Simulation summary

GeBi2Sb2Te7 (space group P-3m1, No. 164), [11-20] axis strained uniaxially by -1.5% by rev-vdW-DF2 => calculated minimum vertical band gap 0.233 eV
Cd3Hg2Se4Te (space group Imm2, No. 44), -2% (100) biaxial strain by DFT-PBEsol (remark: doubtful: it relaxed to a cell whose proportions differ from the given one's by over 8%) => volume 29 A^3/atom
C10H12P2O4 (space group P-1, No. 2) by r²SCAN+D3(BJ) => ρ 1.464 g/cm^3, avg. NN distance rNN 1.214 Å, cell length a 5.494 Å, b-axis length 6.262 Å, length of lattice vector c 8.853 Å, average nearest-neighbor distance at the 2-coordinate P site 1.413 Å
Ga3Zr2 (space group Cmcm, No. 63) by r²SCAN+rVV10 => heat of formation -0.7 eV/atom
MnTe2 (space group R-3m, No. 166) by rMS-RPBEl => N(E) within ~0.2 eV of EF 0.419 states/eV per atom, spin polarization near EF 64.79 %, highest spin magnetic moment among all atomic sites 3.379 μ_B [expt.: MnTe2 (pyrite, Pa-3): ordered moment 5 μB (for Mn)]
C4H5BrClN3 (space group P-1, No. 2), 1 GPa by HSE06+D3(BJ) => calculated minimum vertical band gap 3.358 eV
PtCo2Fe4Mn (space group I4/mmm, No. 139) by DFT-r2SCAN => N(E) within ~0.2 eV of EF 0.483 states/eV per atom, spin polarization near EF -39.00 %, G_VRH 83.42 GPa, polycrystalline Young's modulus (Hill) 215.1 GPa, single-crystal elastic constant C11 246.2 GPa, single-crystal elastic constant C12 137.4 GPa
Ni2GeS4 (space group Fd-3m, No. 227) by DFT-r2SCAN => volume 17 A^3/atom
B5N4As (space group Imm2, No. 44) by vdW-DF3-opt1 => N(E) within ~0.2 eV of EF 0.021 states/eV per atom
TaKSe2 (space group P6_3/mmc, No. 194) by DFT (LDA) => volume 21 A^3/atom
Al2Ga3N4P (space group R3m, No. 160), under uniaxial strain of +2.4% in the [0001] direction, other dimensions fixed by DFT-r2SCAN => N(E) within ~0.2 eV of EF 0.061 states/eV per atom, strain-induced change in total energy 7.563 meV atom⁻¹, uniaxial normal stress (compression negative) 8.198 GPa
Co3Mn2Si (space group Cmmm, No. 65), -1.5% (001) biaxial strain by DFT-PBEsol => N(E) within ~0.4 eV of EF 0.588 states/eV per atom, spin polarization near EF 63.44 %, highest spin magnetic moment among all atomic sites 2.884 μ_B, strain-induced change in total energy 5.028 meV atom⁻¹, mean in-plane stress σ∥ (positive = tensile) -4.962 GPa